bare Mo(110), reaction HfCpCl3 → C5H4Cl3Hf* + H* (by C-H scission; HfCpCl3 = trichloro(cyclopentadienyl)hafnium), 1.12 nm² cell; rev-vdW-DF2//r²SCAN+rVV10 (remark: not checked against measurements; other bonds change too); reaction energy to the adsorbed products relative to the separated reactants (annealed surface): -3.19 eV
surface reaction RhH* → Rh* + H* on the Al/Rh-terminated RhAl(110) surface; RPBE//rev-vdW-DF2 (remark: this method puts whole depositions too far uphill); Δ$_{r}$E for separately adsorbed species: -0.01 eV
amorphous Si3N4 with 4.3 NH2 and 4.3 NH per nm², reaction N-H* + RuCpEt(CO)2 → N-RuEt(CO)2* + CpH (RuCpEt(CO)2 = dicarbonyl(cyclopentadienyl)(ethyl)ruthenium) at a full inhibitor layer of acetylacetone (enol) (bound by Hacac + NH2* → C5H7O2* + NH3; 3.4 per nm²), less one molecule per cell,, 1.16 nm² cell; rev-vdW-DF2//r²SCAN+rVV10 (remark: not checked against measurements; its edge-sharing tetrahedra may be unusually reactive; one patch of a glass that a learned potential made; the slab has a lower form); reaction energy with the products still adsorbed, referenced to the separated reactants: 1.57 eV
dissociation step HCp(ad) → Cp(ad) + H(ad) on the Hf/N termination of HfN(100); rev-vdW-DF2 (remark: not checked against measurements; the program warned about an electronic state); Δ$_{r}$E for separately adsorbed species: -0.61 eV
reaction TaCp(CO)* → Ta(Cp)* + CO* on N-terminated ε-TaN(10-11); optB88-vdW//rev-vdW-DF2 (remark: this method puts whole depositions too far uphill); Δ$_{r}$E for separately adsorbed species: 1.09 eV
the reaction acac* → CH3C(O)CC(CH3)O* + H* on Al/Ni-terminated NiAl(110), acac: acetylacetonate; r²SCAN+rVV10//rev-vdW-DF2 (remark: not checked against measurements); Δ$_{r}$E for separately adsorbed species: -0.19 eV
the reaction Ru(acac)(CO)* → Ru(acac)* + CO* on Ru(0001), acac: acetylacetonate; RPBE//rev-vdW-DF2 (remark: this method puts whole depositions too far uphill); Δ$_{r}$E for separately adsorbed species: 0.00 eV
W(CH$_{3}$)$_{4}$(a) → W(CH$_{3}$)$_{3}$(a) + CH$_{3}$(a) on the tungsten (110) surface; r²SCAN+rVV10//rev-vdW-DF2 (remark: this method puts whole depositions too far uphill); Δ$_{r}$E for separately adsorbed species: -0.73 eV
H$_{2}$(ads) + Br(ads) → HBr(ads) + H(ads) on Si-terminated Mo$_{3}$Si(110); optB88-vdW//rev-vdW-DF2 (remark: not checked against measurements); Δ$_{r}$E for separately adsorbed species: 1.22 eV
the reaction Ta(CH3CH(CH2)CH3)I4* → TaI4* + CH3CH(CH2)CH3* on Al-terminated Al3Ta(110); rev-vdW-DF2 (remark: this method puts whole depositions too far uphill); Δ$_{r}$E for separately adsorbed species: -1.10 eV
amorphous SiO$_{2}$ with 4.1 OH/nm², reaction O-H* + Hf(NMe2)4 → O-Hf(NMe2)3* + HNMe2 (Hf(NMe2)4 = tetrakis(dimethylamido)hafnium) at a full inhibitor layer of HCOOH (bound by HCOOH + OH* → CHO2* + H2O; 4.1 per nm²), less one molecule per cell,, 1.45 nm² surface unit cell; rev-vdW-DF2//r²SCAN+rVV10 (remark: not checked against measurements; one patch of a glass that a learned potential made; the slab has a lower form); reaction energy with the products still adsorbed, referenced to the separated reactants: -1.79 eV; ΔE$_{rxn}$ (separated reactants → separated products): -1.33 eV
the reaction cyclo[CH(SiI2)CHCHCHCH]* → (Cp)* + SiI2* on Si-terminated IrSi(011) (axes b < a < c); r²SCAN+rVV10//rev-vdW-DF2 (remark: not checked against measurements); Δ$_{r}$E for separately adsorbed species: 0.31 eV
Si(100)-(2×1) passivated with one F per dimer atom (two per dimer), etch step (*Ge)2SiF2 + F(g) → (*Ge)SiF3 + *Ge• (F• breaking the Si-Ge back bond, from the Si side; once the site has reacted with 1 F2; Ge in place of three of the site's Si neighbours), surface unit cell of 1.18 nm²; HSE06-D3(BJ)//r²SCAN+rVV10 (remark: not checked against measurements; the path was followed in a higher electronic state); ΔE$_{rxn}$ (separated reactants → product): -3.93 eV
wurtzite-structure (B4) CoO(0001) with 5.7 bridging OH per nm², standing in for the native oxide of cobalt, reaction [C5H7O2]* + HfCl4 → Cl* + [C5H7O2]HfCl3* at a full inhibitor layer of acetylacetone (enol) (bound by Hacac + OH* → C5H7O2* + H2O; 2.8 per nm²), 1.40 nm² surface unit cell; optB88-vdW//r²SCAN+rVV10 (remark: not checked against measurements; other bonds change too; this method nearly closes the oxide's gap); reaction energy with the products still adsorbed, referenced to the separated reactants: -2.59 eV
reaction MoH2Cp2* + H* → MoH2(Cp)* + CpH* on Si-terminated tetragonal MoSi2(112); r²SCAN+rVV10//rev-vdW-DF2 (remark: this method puts whole depositions too far uphill); Δ$_{r}$E for separately adsorbed species: -1.71 eV
amorphous HfO$_{2}$ with 6.7 OH/nm², reaction Hthd → thd* + H* (by O-H scission; Hthd = 2,2,6,6-tetramethyl-3,5-heptanedione (enol)), 2.39 nm² surface unit cell; rev-vdW-DF2//r²SCAN+rVV10 (remark: not checked against measurements; one patch of a glass that a learned potential made; other bonds change too); reaction energy with the products still adsorbed, referenced to the separated reactants: -1.44 eV
dissociation of adsorbed CH$_{2}$N into adsorbed CH$_{2}$ and N on Co(0001); r²SCAN+rVV10//rev-vdW-DF2 (remark: not checked against measurements); Δ$_{r}$E for separately adsorbed species: 0.65 eV
CH$_{2}$CCH(a) → CH$_{2}$C(a) + CH(a) on the copper (111) surface; r²SCAN+rVV10//rev-vdW-DF2 (remark: not checked against measurements); Δ$_{r}$E for separately adsorbed species: 1.34 eV
the reaction Al(C2H5)2Cl* → Al(C2H5)2* + Cl* on Al/Co-terminated CoAl(110); r²SCAN+rVV10//rev-vdW-DF2 (remark: this method puts whole depositions too far uphill; the slab's lower magnetic state isn't used); Δ$_{r}$E for separately adsorbed species: -0.50 eV
loss of one I atom from adsorbed Al(CH$_{3}$)I to the Al/Sc-terminated Al$_{3}$Sc(111) surface, leaving Al(CH$_{3}$)* and I*; rev-vdW-DF2 (remark: this method puts whole depositions too far uphill); Δ$_{r}$E for separately adsorbed species: -0.13 eV
reaction SiI* + H* → HI* + Si* on Ni/Si-terminated NiSi(010) (axes b < a < c); RPBE//rev-vdW-DF2 (remark: not checked against measurements); Δ$_{r}$E for separately adsorbed species: 1.60 eV
hydroxylated anatase TiO2(001), with 4.7 terminal OH per nm², etch step *Ti + *OH + HF(g) + HF(g) → *Ti-F + HF(g) + H2O(g) (HF turning OH into H2O, with a second HF as the proton's relay), 1.28 nm² cell; rev-vdW-DF2//r²SCAN+rVV10 (remark: not checked against measurements; other bonds change too); ΔE$_{rxn}$ (separated reactants → separated products): -0.37 eV; reaction energy from the separated reactants to the adsorbed products, before desorption: -1.02 eV; total desorption energy of both gaseous products: 0.65 eV
amorphous phase of HfSiO$_{4}$, reaction Hf-O + HCl → Hf-Cl + H-O of one molecule with one Hf-O bond, averaged over 3 representative bonds; PBE0-D3(BJ) on r²SCAN+rVV10 geometries (remark: the same calculation in r2SCAN+rVV10 missed its lab check on reaction energies; a learned potential made the glass; the search is unsure in glasses with a metal; many such bonds gave no path; at some sites the attacked bond doesn't fully break); overall reaction energy from the free gas molecule and guest-free glass to the product (negative if downhill): 0.54 eV
the reaction NbBr5* + SiH3* → NbBr4* + SiH3Br* on Si-terminated NbSi2(10-12); rev-vdW-DF2 (remark: this method puts whole depositions too far uphill); Δ$_{r}$E for separately adsorbed species: -0.23 eV
AlN(0001) with 3/4 ML NH$_{2}$ and 1/4 ML NH$_{3}$ on the top-layer Al atoms, reaction N-H* + Si(nPr)(OMe)3 → N-Si(nPr)(OMe)2* + MeOH (Si(nPr)(OMe)3 = trimethoxy(propyl)silane), 1.00 nm² surface unit cell; ωB97M-V//r²SCAN+rVV10 (remark: not checked against measurements; the polar slab has an unscreened field); reaction energy with the products still adsorbed, referenced to the separated reactants: 0.16 eV; ΔE$_{rxn}$ (separated reactants → separated products): 0.61 eV; net reaction energy with reactants and products at infinite separation and the surface annealed: 0.38 eV; energy cost of desorbing the volatile by-product: 0.45 eV
the reaction HN(CH3)2* → CH3NHCH2* + H* on Si-terminated MnP-type RhSi(011) (axes b < a < c); RPBE//rev-vdW-DF2 (remark: not checked against measurements); Δ$_{r}$E for separately adsorbed species: 0.68 eV
step NH$_{2}$* + O* → NH* + OH* on RuAl(100) with Al termination; rev-vdW-DF2 (remark: not checked against measurements); Δ$_{r}$E for separately adsorbed species: 0.59 eV
amorphous Si$_{2}$N$_{2}$O (1.7 NH$_{2}$/nm², 3.4 OH/nm², 3.4 NH/nm²), reaction N-H* + Ru(EtCp)2 → N-Ru(EtCp)* + EtCpH (Ru(EtCp)2 = bis(ethylcyclopentadienyl)ruthenium), 1.18 nm² surface unit cell; rev-vdW-DF2//r²SCAN+rVV10 (remark: not checked against measurements; its edge-sharing tetrahedra may be unusually reactive; one patch of a glass that a learned potential made; the slab has a lower form); reaction energy with the products still adsorbed, referenced to the separated reactants: 0.66 eV; ΔE$_{rxn}$ (separated reactants → separated products): 2.48 eV; net reaction energy with reactants and products at infinite separation and the surface annealed: 2.07 eV; energy cost of desorbing the volatile by-product: 1.81 eV
the reaction Ti(C6H6)2* → Ti(C6H6)* + C6H6* on Al-terminated γ-TiAl(110); rev-vdW-DF2 (remark: this method puts whole depositions too far uphill); Δ$_{r}$E for separately adsorbed species: -1.50 eV
CH$_{3}$NH(a) → CH$_{2}$NH(a) + H(a) on the Si-terminated (112) face of the tetragonal polymorph of WSi$_{2}$; rev-vdW-DF2 (remark: not checked against measurements); Δ$_{r}$E for separately adsorbed species: 0.21 eV
H-loss step CH$_{2}$CCHCC* → CHCCHCC* + H* on the ScSi(010) slab (Sc/Si-terminated, bulk cell edges c < a < b); RPBE//rev-vdW-DF2 (remark: not checked against measurements); Δ$_{r}$E for separately adsorbed species: 0.18 eV
elementary step cyclo[CH(SiCl)CHCHCHCH]* → C5H5* + SiCl* on C49-TiSi$_{2}$(021) (Si termination, cell axes a < c < b); RPBE//rev-vdW-DF2 (remark: not checked against measurements); Δ$_{r}$E for separately adsorbed species: -0.10 eV